Calculated properties

FrLi2As (space group Pmmn), (010) surface, 14.1 Å film
functional: r²SCAN
E$_{vac}$ − E$_{VBM}$: 2.70 eV

In$_5$Rh (space group #51), Sn$_{\mathrm{In}}$ defect (site 1 of 4), 1 in 20
functional: rMS-RPBEl
density of states within about 0.4 eV of the Fermi energy: 0.341 states/eV per atom

Cu$_4$Ni$_2$Y (space group #139)
functional: r²SCAN
E$_f$: -0.14 eV per atom

alpha-Ge$_3$N$_4$, Re$_{\mathrm{Ge}}$ defect (site 2 of 2), 1 in 12
functional: r²SCAN
theoretical energy separation between the highest filled and lowest empty states: 0.513 eV

Ni$_3$Sr$_2$ (space group #164), (10$\bar{1}$0) facet, 3.5 Å film
functional: r2SCAN+rVV10
net magnetic moment μ: 0.35 μ_B/atom

BaI$_4$ (space group #2), (100) facet, 23.0 Å film
functional: HSE06
theoretical band gap E$_g$: 2.40 eV

AsCaMg$_2$Sb (space group #156), Mg$_{\mathrm{Ca}}$ (q = 0) defect, 45-atom cell
functional: r²SCAN
mean outward relaxation of the nearest neighbours around the defect: -0.055 Å
greatest distance moved by any host atom: 0.073 Å

Ti3GaO (space group Cmcm), (110) surface, 8.9 Å film
functional: PBEsol
density of states within about 0.2 eV of the Fermi energy: 1.024 states/eV per atom

LiYbPb (space group P-6m2), (11-20) surface, 9.7 Å film
functional: LDA
remark: doubtful
density of states within about 0.2 eV of the Fermi energy: 0.534 states/eV per atom

Se$_3$Ti$_2$ (space group #11), (010) facet, 3.5 Å film
functional: LDA
remark: doubtful: it includes the strain energy of another functional's geometry
surface energy σ: 0.77 J/m²

PtS$_6$Ta$_2$ (space group #12), isolated sheet, 2 layers
functional: HSE06+D3(BJ)
theoretical band gap E$_g$: 0.00 eV

MoNb (space group #227), (111) facet, 11.1 Å film
functional: optPBE-vdW
remark: doubtful: it includes the strain energy of another functional's geometry
surface energy σ: 2.91 J/m²

ordered BaSe$_{0.8}$Te$_{0.2}$ (space group #71), (100) facet, 9.4 Å film
functional: BEEF-vdW
remark: doubtful: it includes the strain energy of another functional's geometry
surface energy σ: 0.62 J/m²

CuInS$_2$ (space group #160), (11$\bar{2}$0) facet, 5.8 Å film
functional: LDA
E$_{vac}$ − E$_{CBM}$: 4.84 eV
lab value: CuInS2 (chalcopyrite, I-42d): electron affinity 4.04 eV

PdPt3Ge2 (space group Pmc21), neutral Pt vacancy (site 1 of 3), 24-atom cell
functional: PBEsol
density of states within about 0.4 eV of the Fermi energy: 0.222 states/eV per atom

Fe3C-type Pt$_3$Si
functional: HSE06
density of states within about 0.4 eV of the Fermi energy: 0.202 states/eV per atom

Fe$_2$Ni$_6$Pd (space group #12)
functional: PBEsol
net magnetic moment μ: 1.06 μ_B/atom

Mg$_2$N$_2$Zn (space group #12), (100) facet, 9.3 Å film
functional: r²SCAN
⟨d$_{NN}$⟩: 1.920 Å
film thickness measured between the outermost atomic centers: 8.528 Å
closest atom–atom distance: 1.797 Å

Ti2VSn (space group P4/mmm), (110) surface, 11.7 Å film
functional: r²SCAN
density of states within about 0.2 eV of the Fermi energy: 1.025 states/eV per atom

ordered Mg$_{0.8}$Zn$_{0.2}$Se (space group #119)
functional: PBEsol
harmonic average of the effective mass of holes over crystal directions: 0.491 mₑ
Hill shear modulus: 16.95 GPa
E$_{Hill}$: 45.77 GPa
C$_{11}$: 80.01 GPa
C$_{12}$: 28.07 GPa

CrMoNb (space group #74)
functional: PET-OMat-S (machine-learned potential)
Hill shear modulus: 48.58 GPa
E$_{Hill}$: 135.4 GPa
highest Γ-point phonon frequency of the simulation cell: 355.3 1/cm
E$_{mix}$ (ref. NbCr$_2$ and NbMo$_2$, both Fd$\bar{3}$m): 4.505 meV per atom
ν (Hill average): 0.394
isotropic aggregate V$_P$: 5.708 km/s

BiCs$_2$K$_2$O$_{12}$Ta$_3$ (space group #69)
functional: OFR2
remark: doubtful: it includes the strain energy of another functional's geometry
E$_f$: -2.26 eV per atom

B$_2$W (space group #166), (11$\bar{2}$0) facet, 4.5 Å film
functional: PET-OMat-S (machine-learned potential)
surface energy σ: 2.99 J/m²

HfNiP (space group #62), Va$_{\mathrm{P}}$ (q = 0) defect, 24-atom cell, from the pure elements
functional: PBEsol
defect formation energy: 3.57 eV

BaCaCuPt$_3$ (space group #160)
functional: HSE06
mean atomic volume: 19.6 A^3/atom

MgO$_4$RhZn (space group #74), Ir$_{\mathrm{Rh}}$ defect, 1 in 4
functional: HSE06
density of states within about 0.4 eV of the Fermi energy: 0.024 states/eV per atom
spin polarisation in the vicinity of the Fermi level: -38.24 %
total magnetic moment per cell: 4 μB
largest atomic spin magnetic moment: 1.030 μB

BaZnOS (space group Pca21), neutral S interstitial, 32-atom cell, from the pure elements
functional: r²SCAN
defect formation energy: 0.63 eV

WMo2Ge6 (space group Fmmm)
functional: r2SCAN+rVV10
remark: doubtful: it includes the strain energy of another functional's geometry
E$_f$: -0.05 eV per atom

BC$_2$LaY (space group #107), La$_{\mathrm{Y}}$ (q = 0) defect, 25-atom cell
functional: SCAN+rVV10
density of states within about 0.4 eV of the Fermi energy: 0.260 states/eV per atom

BaFeO6I (space group P312), neutral O vacancy, 27-atom cell, from the pure elements
functional: rMS-RPBEl
remark: not the ground state; doubtful: it includes the strain energy of another functional's geometry
defect formation energy: 0.16 eV

Ni8AgCu3Sn4 (space group P4/mmm), Sb substituting for Sn (next to 4 Ag, 2 Cu and 8 Ni), 1 in 8
functional: optB86b-vdW
remark: doubtful: it includes the strain energy of another functional's geometry
substitutional energy: 0.31 eV

ZrGe3O8 (space group P2)
functional: HSE06
E$_f$: -2.08 eV per atom